Calculated properties

| Crystal | System | Functional | Remark | Result |
|---|---|---|---|---|
| Si-terminated hexagonal MoSi2(10-11) with an adsorbed layer of (CH3)3CN | surface cell area 1.78 nm² | rev-vdW-DF2 | not checked against measurements; the surface itself rearranges | mean energy of formation per adspecies at a surface density of 5.6 nm⁻², relative to CH4(g), NH3(g) and H2(g) 3.80 eV |
| adsorbed NH2 on Si-terminated PtSi(011), with lattice axes ordered b < a < c | surface cell area 1.58 nm² | RPBE//rev-vdW-DF2 | not checked against measurements | ΔE_f per adsorbate at 0.6 nm^-2 vs. NH3(g) and H2(g), mean -0.84 eV; ΔE_f per adsorbate at 2.5 nm^-2 vs. NH3(g) and H2(g), mean -0.84 eV; ΔE_f per adsorbate at 5.1 nm^-2 vs. NH3(g) and H2(g), mean -0.85 eV |